Simulation summary

According to r2SCAN+U, MnP$_{2}$O$_{7}$ [P6$_{3}$/m, No. 176] has a B$_{0}$ of 81 GPa.
At the DFT-r2SCAN level, NiGa$_{7}$Al$_{24}$N$_{32}$ [Cm, No. 8] shows a B$_{0}$ of 207 GPa.
According to DFT-r2SCAN, VNiGe [Pnma, No. 62] has a B$_{0}$ of 156 GPa.
According to DFT-r2SCAN, Pb$_{7}$MnSn$_{8}$Te$_{16}$ [Cm, No. 8] has a B$_{0}$ of 32 GPa.
According to DFT-r2SCAN, Lu2ZrO5 [P1] has a B$_{0}$ of 169 GPa.
At the DFT-r2SCAN level, Hf$_{15}$RhC$_{8}$N$_{8}$ [P1, No. 1] shows a B$_{0}$ of 242 GPa.
According to DFT-r2SCAN, LaPd$_{4}$As$_{2}$ [P4$_{2}$/mnm, No. 136] has a B$_{0}$ of 136 GPa.
According to DFT-r2SCAN, Ca$_{3}$PdGe$_{3}$ [Cmcm, No. 63] has a B$_{0}$ of 63 GPa.
At the r2SCAN+rVV10 level, LaNiI [P$\bar{3}$m1, No. 164] shows a B$_{0}$ of 32 GPa.
At the r2SCAN+rVV10 level, Zn2AsN3 [Cmc21] shows a B$_{0}$ of 174 GPa.
At the r2SCAN+U level, Sr16YCo7Nb8O48 [Fm-3m] shows a B$_{0}$ of 180 GPa.
At the r2SCAN+U level, Na$_{4}$NpO$_{5}$ [I4/m, No. 87] shows a B$_{0}$ of 56 GPa.
According to r2SCAN+D4, HfTa$_{2}$Te$_{6}$ [C2/m, No. 12] has a B$_{0}$ of 27 GPa.
At the DFT-r2SCAN level, Ca$_{3}$Ga$_{2}$Si$_{3}$O$_{12}$ garnet shows a B$_{0}$ of 164 GPa.
According to r2SCAN+D4, BiSbTe$_{2}$S [R3m, No. 160] has a B$_{0}$ of 28 GPa.
According to r2SCAN+rVV10, TiWRe [Cmcm, No. 63] has a B$_{0}$ of 267 GPa.
According to r2SCAN+rVV10, PtZn$_{15}$Sn$_{16}$Sb$_{16}$P$_{16}$ [P1, No. 1] has a B$_{0}$ of 62 GPa.
At the r2SCAN+rVV10 level, Pb$_{2}$TeCl$_{2}$ [P$\bar{3}$m1, No. 164] shows a B$_{0}$ of 39 GPa.
At the r2SCAN+U level, Sr$_{16}$Sc$_{7}$ZrW$_{8}$O$_{48}$ [P1, No. 1] shows a B$_{0}$ of 162 GPa.
At the r2SCAN+rVV10 level, Cs$_{2}$AsCl$_{5}$ [I4mm, No. 107] shows a B$_{0}$ of 13 GPa.
At the DFT-r2SCAN level, KPd$_{2}$ [Fd$\bar{3}$m, No. 227] shows a B$_{0}$ of 73 GPa.
According to DFT-r2SCAN, Li$_{2}$CaGeO$_{4}$ (lithium calcium germanate) [I$\bar{4}$2m, No. 121] has a B$_{0}$ of 93 GPa.
According to r2SCAN+rVV10, LiMn(CO$_{3}$)$_{2}$ [P$\bar{1}$, No. 2] has a B$_{0}$ of 82 GPa.
According to DFT-r2SCAN, CsYZnTe$_{3}$ [Cmcm, No. 63] has a B$_{0}$ of 20 GPa.